initially bare MgO(100), after adsorbing 2.8 HCl per nm², reaction HCl(g) → HCl(surface, split or whole), 1.41 nm² cell | r2SCAN+rVV10 (remark: not checked against measurements; a rebuilt layer, which a real surface needn't reach) | ΔE_r averaged over coverage from 0 to this value: -1.44 eV | mean reaction energy between 0.7 nm⁻² and this coverage: -1.47 eV
TiO2(110) (rutile, initially clean) following 1:2 O-to-Br exchange of 2.6 O/nm², reaction O(surface) + Br2(g) → 2 Br(surface) + 1/2 O2(g), 1.15 nm² slab cell | r2SCAN+rVV10 (remark: not checked against measurements; a rebuilt layer, which a real surface needn't reach; sensitive to the slab's thickness) | ΔE_r averaged over coverage from 0 to this value: 0.37 eV
initially bare Ni(111), after adsorbing 9.6 Cl per nm², reaction HCl(g) → Cl(surface) + 1/2 H2(g), 0.62 nm² cell | RPBE//r2SCAN+rVV10 (remark: r2SCAN+rVV10 missed its lab check; its electronic state is in doubt) | ΔE_r averaged over coverage from 0 to this value: -0.15 eV
NiSi(010) (Pnma, b < a and b < c) with 7.1 Br atoms per nm² adsorbed on the clean surface, reaction HBr(g) → Br(surface) + 1/2 H2(g), 1.13 nm² slab cell | RPBE//r2SCAN+rVV10 (remark: not checked against measurements; a rebuilt layer, which a real surface needn't reach; the starting surface has a lower form) | ΔE_r averaged over coverage from 0 to this value: -0.69 eV
Cl-substituted 4H-SiC(0001):OH (initially one OH per top-layer Si, 3.1 OH nm⁻² replaced), reaction OH(surface) + 1/2 Cl2(g) → Cl(surface) + 1/2 O2(g) + 1/2 H2(g), 0.98 nm² slab cell | HSE06//r2SCAN+rVV10 (remark: r2SCAN+rVV10 missed its lab check on metals; on the hexagonally stacked one of this polytype's two terraces; the starting surface has a lower form) | ΔE_r averaged over coverage from 0 to this value: 2.10 eV
bromine-modified amorphous HfO2 in which 1.7 out of 6.7 OH per nm² have been substituted by Br, reaction OH(surface) + HBr(g) → Br(surface) + H2O(g), 1.20 nm² slab cell | rev-vdW-DF2//r2SCAN+rVV10 (remark: not checked against measurements; a rebuilt layer, which a real surface needn't reach; one patch of a glass that a learned potential made) | ΔE_r averaged over coverage from 0 to this value: -0.54 eV | mean reaction energy between 0.8 nm⁻² and this coverage: -0.42 eV
AlN(0001), with NH2 on three in four of the top Al atoms and NH3 on the rest, after replacing 9.0 NH2 per nm² by Br, reaction NH2(surface) + HBr(g) → Br(surface) + NH3(g), 1.00 nm² cell | HSE06//r2SCAN+rVV10 (remark: not checked against measurements; a rebuilt layer, which a real surface needn't reach; the polar slab has an unscreened field) | ΔE_r averaged over coverage from 0 to this value: -0.44 eV | mean reaction energy between 6.0 nm⁻² and this coverage: 0.06 eV
rearranged form of bare β-Ga2O3(010), after adsorbing 7.3 HCl per nm², reaction HCl(g) → HCl(surface, split or whole), 1.37 nm² cell | RPBE//r2SCAN+rVV10 (remark: not checked against measurements; a rebuilt layer, which a real surface needn't reach) | ΔE_r averaged over coverage from 0 to this value: -1.12 eV | mean reaction energy between 5.1 nm⁻² and this coverage: -0.80 eV
Al(111) slab, initially bare, with Br surface coverage of 7.3 atoms per square nanometre, reaction Br(g) → Br(surface), 0.83 nm² slab cell | RPBE//r2SCAN+rVV10 (remark: r2SCAN+rVV10 missed its lab check; a rebuilt layer, which a real surface needn't reach) | ΔE_r averaged over coverage from 0 to this value: -2.57 eV
H/Si(100), coverage 3.4 H nm⁻², adsorbed on the clean p(2×2) buckled-dimer reconstruction, reaction 1/2 H2(g) → H(surface), 1.18 nm² slab cell | rev-vdW-DF2//r2SCAN+rVV10 (remark: r2SCAN+rVV10 missed its lab check on metals) | ΔE_r averaged over coverage from 0 to this value: -0.93 eV | mean reaction energy between 1.7 nm⁻² and this coverage: -0.94 eV
β-Si3N4(0001) precovered with 6.0 F nm⁻² and 6.0 NH nm⁻², with a further 0.7 HF nm⁻² adsorbed, reaction HF(g) → HF(surface, split or whole), 1.50 nm² slab cell | rev-vdW-DF2//r2SCAN+rVV10 (remark: not checked against measurements) | ΔE_r averaged over coverage from 0 to this value: -0.31 eV
rearranged F-bearing amorphous Al2O3 surface at an adsorbed HF coverage of 7.2 nm⁻², reaction HF(g) → HF(surface, split or whole), 1.11 nm² slab cell | HSE06//r2SCAN+rVV10 (remark: not checked against measurements; a rebuilt layer, which a real surface needn't reach; one patch of a glass that a learned potential made) | ΔE_r averaged over coverage from 0 to this value: -1.14 eV | mean reaction energy between 5.4 nm⁻² and this coverage: -1.02 eV
initially bare Mo(110), after adsorbing 10.7 Br per nm², reaction HBr(g) → Br(surface) + 1/2 H2(g), 0.84 nm² cell | rev-vdW-DF2//r2SCAN+rVV10 (remark: r2SCAN+rVV10 missed its lab check) | ΔE_r averaged over coverage from 0 to this value: -1.57 eV
Cu(110) slab, initially bare, with Cl surface coverage of 11.2 atoms per square nanometre, reaction Cl(g) → Cl(surface), 0.72 nm² slab cell | RPBE//r2SCAN+rVV10 (remark: r2SCAN+rVV10 missed its lab check; a rebuilt layer, which a real surface needn't reach) | ΔE_r averaged over coverage from 0 to this value: -2.47 eV
F-terminated α-cristobalite SiO2(101) surface (4.9 F/nm²) after replacement of 1.2 O atoms per nm² with 2 F each, reaction O(surface) + 2 HF(g) → 2 F(surface) + H2O(g), 1.63 nm² slab cell | rev-vdW-DF2//r2SCAN+rVV10 (remark: not checked against measurements) | ΔE_r averaged over coverage from 0 to this value: -0.75 eV | mean reaction energy between 0.6 nm⁻² and this coverage: -0.79 eV
initially bare (10-10)-oriented GaN after a surface uptake of 3.0 × 10¹⁴ HF/cm², reaction HF(g) → HF(surface, split or whole), 0.99 nm² slab cell | HSE06//r2SCAN+rVV10 (remark: not checked against measurements) | ΔE_r averaged over coverage from 0 to this value: -2.70 eV | mean reaction energy between 2.0 nm⁻² and this coverage: -2.42 eV
initially bare Pt(111), after adsorbing 5.0 O per nm², reaction H2O(g) → O(surface) + H2(g), 0.80 nm² cell | RPBE//r2SCAN+rVV10 (remark: r2SCAN+rVV10 missed its lab check; r2SCAN+rVV10's magnetism here may be an artefact) | ΔE_r averaged over coverage from 0 to this value: 1.74 eV
Br/Ge(100), coverage 6.3 Br nm⁻², adsorbed on the clean p(2×2) buckled-dimer reconstruction, reaction HBr(g) → Br(surface) + 1/2 H2(g), 1.28 nm² slab cell | r2SCAN+rVV10 (remark: this method missed its lab check on metals) | ΔE_r averaged over coverage from 0 to this value: -1.47 eV
F-covered diamond(100) at 11.9 F atoms/nm², starting from the clean (2×1) symmetric-dimer surface, reaction F(g) → F(surface), 1.01 nm² slab cell | r2SCAN+rVV10 (remark: this method missed its lab check on metals; r2SCAN+rVV10's magnetism here may be an artefact) | ΔE_r averaged over coverage from 0 to this value: -4.73 eV
initially bare Si0.5Ge0.5(100), with buckled dimers (p(2×2)), after adsorbing 3.3 F per nm², reaction F(g) → F(surface), 1.23 nm² cell | RPBE//r2SCAN+rVV10 (remark: r2SCAN+rVV10 missed its lab check on metals; one random arrangement of the alloy) | ΔE_r averaged over coverage from 0 to this value: -5.15 eV
Ir(111) slab, initially bare, with Cl surface coverage of 15.7 atoms per square nanometre, reaction HCl(g) → Cl(surface) + 1/2 H2(g), 0.76 nm² slab cell | rev-vdW-DF2//r2SCAN+rVV10 (remark: r2SCAN+rVV10 missed its lab check; a rebuilt layer, which a real surface needn't reach) | ΔE_r averaged over coverage from 0 to this value: -0.21 eV
rearranged OH-bearing amorphous InGaZnO4 slab with 3.4 F atoms per nm² in place of OH, reaction OH(surface) + HF(g) → F(surface) + H2O(g), 1.16 nm² slab cell | rev-vdW-DF2//r2SCAN+rVV10 (remark: not checked against measurements; one patch of a glass that a learned potential made) | ΔE_r averaged over coverage from 0 to this value: -0.22 eV | mean reaction energy between 1.7 nm⁻² and this coverage: -0.07 eV
W(110) slab, initially bare, with O surface coverage of 10.6 atoms per square nanometre, reaction O(g) → O(surface), 0.85 nm² slab cell | rev-vdW-DF2//r2SCAN+rVV10 (remark: r2SCAN+rVV10 missed its lab check) | ΔE_r averaged over coverage from 0 to this value: -7.29 eV
rearranged form of bare C54-TiSi2(001), after adsorbing 3.8 H per nm², reaction H(g) → H(surface), 1.57 nm² slab cell | RPBE//r2SCAN+rVV10 (remark: not checked against measurements) | ΔE_r averaged over coverage from 0 to this value: -2.30 eV
initially bare bixbyite In2O3(111), after replacing 3.4 O per nm² by S, reaction O(surface) + H2S(g) → S(surface) + H2O(g), 1.78 nm² slab cell | r2SCAN+rVV10 (remark: not checked against measurements) | ΔE_r averaged over coverage from 0 to this value: -1.19 eV | mean reaction energy between 1.7 nm⁻² and this coverage: -1.08 eV
initially bare CoSi2(111), ending in a Si-Co-Si trilayer, after adsorbing 0.9 H per nm², reaction 1/2 H2(g) → H(surface), 1.10 nm² cell | r2SCAN+rVV10 (remark: not checked against measurements) | ΔE_r averaged over coverage from 0 to this value: -0.61 eV
monolayer MoS2 with 1.4 F per nm² adsorbed, reaction 1/2 F2(g) → F(surface), 1.40 nm² slab cell | RPBE//r2SCAN+rVV10 (remark: not checked against measurements) | ΔE_r averaged over coverage from 0 to this value: -0.54 eV
fluorinated (0001) face of wurtzite-phase ZnO carrying 5.6 bridging fluorine atoms per square nanometer, after adsorbing 7.4 molecules of HF per square nanometer, reaction HF(g) → HF(surface, split or whole), 1.08 nm² slab cell | RPBE//r2SCAN+rVV10 (remark: not checked against measurements; a rebuilt layer, which a real surface needn't reach; the polar slab has an unscreened field) | ΔE_r averaged over coverage from 0 to this value: -0.79 eV | mean reaction energy between 5.6 nm⁻² and this coverage: 0.00 eV
initially bare RuAl(110), after adsorbing 4.0 Cl per nm², reaction HCl(g) → Cl(surface) + 1/2 H2(g), 1.00 nm² cell | RPBE//r2SCAN+rVV10 (remark: r2SCAN+rVV10 missed its lab check; r2SCAN+rVV10's magnetism here may be an artefact) | ΔE_r averaged over coverage from 0 to this value: -0.90 eV
initially bare Ru(0001), after adsorbing 5.3 Cl per nm², reaction HCl(g) → Cl(surface) + 1/2 H2(g), 0.76 nm² cell | r2SCAN+rVV10 (remark: this method missed its lab check) | ΔE_r averaged over coverage from 0 to this value: -1.90 eV
hydroxylated rutile SnO2(110), with 4.7 terminal OH and 4.7 bridging OH per nm², after replacing 9.3 OH per nm² by F, reaction OH(surface) + 1/2 F2(g) → F(surface) + 1/2 O2(g) + 1/2 H2(g), 1.29 nm² slab cell | rev-vdW-DF2//r2SCAN+rVV10 (remark: not checked against measurements; sensitive to the slab's thickness) | ΔE_r averaged over coverage from 0 to this value: -0.25 eV
initially clean InP(110) after adsorption of 5.4 Cl atoms per nm², reaction Cl(g) → Cl(surface), 1.47 nm² slab cell | HSE06//r2SCAN+rVV10 (remark: r2SCAN+rVV10 missed its lab check on metals; a rebuilt layer, which a real surface needn't reach) | ΔE_r averaged over coverage from 0 to this value: -3.03 eV